DFT results

1. TlHg2GaSe4 (I222): r2SCAN net magnetic moment μ 0.00 μB/atom
2. ThRuSi (I41md): r2SCAN net magnetic moment μ 0.00 μB/atom
3. tetragonal Mg4O(AsO4)2 (P-4m2): PBE net magnetic moment μ 0.00 μB/atom
4. LiBe2(BO3)F2 (C2): r2SCAN net magnetic moment μ 0.00 μB/atom
5. LiTaS3 (Cmcm): r2SCAN net magnetic moment μ 0.00 μB/atom
6. trigonal Ba2Ni3C6 (P-3m1): r²SCAN+rVV10 (remark: the magnetic order is undecided) net magnetic moment μ 0.06 μB/atom
7. tetragonal Hf5NiAu4 (P4/n): PBE net magnetic moment μ 0.00 μB/atom
8. monoclinic RbMo2Br7 (C2): r²SCAN+rVV10 net magnetic moment μ 0.00 μB/atom
9. cubic Ca3AsI3 (I4_132): r²SCAN+rVV10 net magnetic moment μ 0.00 μB/atom
10. cubic Ba2PbHfO6 (Fm-3m): HSE06 net magnetic moment μ 0.00 μB/atom
11. Al2HfSe4 (P3m1): r2SCAN net magnetic moment μ 0.00 μB/atom
12. Mn3Ta6O11 (P-3m1): r2SCAN net magnetic moment μ 0.00 μB/atom
13. orthorhombic NbNiOs2 (Cmcm): r2SCAN net magnetic moment μ 0.00 μB/atom
14. Ba2MnTcO6 (P63mc): r2SCAN net magnetic moment μ 0.00 μB/atom
15. diamond cubic Si (Fd-3m): LAK net magnetic moment μ 0.00 μB/atom
16. monoclinic Li2MnFe2O5 (C2): r2SCAN net magnetic moment μ 0.00 μB/atom
17. tetragonal CoGeWO6 (P4_2nm): r²SCAN+U net magnetic moment μ 0.00 μB/atom
18. Li3N (P6/mmm): r2SCAN net magnetic moment μ 0.00 μB/atom
19. HgAu2SiTe4 (I222): r²SCAN+rVV10 net magnetic moment μ 0.00 μB/atom
20. rhombohedral Na4In3I13 (R3m): PBE net magnetic moment μ 0.00 μB/atom
21. monoclinic Ca2MoRu3B4 (P2/m): r2SCAN net magnetic moment μ 0.00 μB/atom
22. rhombohedral CdMnS2 (R3m): HSE06 net magnetic moment μ 0.00 μB/atom
23. monoclinic KCuFeF6 (P2_1/c): r2SCAN net magnetic moment μ 0.00 μB/atom
24. monoclinic Y3RuI3 (P2_1/m): r2SCAN net magnetic moment μ 0.00 μB/atom